At the r2SCAN, for the best-conducting or the mean polarisation level, KIn2Sn2 [I4/mmm, No. 139] (remark: above a zero of ε1 at 0.96 eV that is too damped to count) shows an energy ħω_pl of the lowest plasma resonance (highest-conductivity or mean polarisation) of 10.87 eV. According to r2SCAN+rVV10, for the best-conducting or the mean polarisation, Li2HgIn2 [I4/mmm, No. 139] has an energy ħω_pl of the lowest plasma resonance (highest-conductivity or mean polarisation) of 10.90 eV.